Computed values

## GaMnO6ScY in P31m
r2SCAN meta-GGA results
density: 5.09 g/cm³
energy above competing phases: 31 meV/atom
cohesive energy: 6.12 eV/atom

## B4CrMo in P3m1
r2SCAN meta-GGA results
density: 6.16 g/cm³
energy above competing phases: 47 meV/atom
cohesive energy: 6.00 eV/atom
states at Fermi level: 0.34 per eV per atom

## B3CoFe4 in I4/mcm
GGA-PBEsol results
density: 7.77 g/cm³
states at Fermi level: 0.89 per eV per atom

## BiO6RhRu in P2_1/c
r2SCAN+rVV10 results
density: 8.18 g/cm³
energy above competing phases: 23 meV/atom
cohesive energy: 4.72 eV/atom
states at Fermi level: 0.28 per eV per atom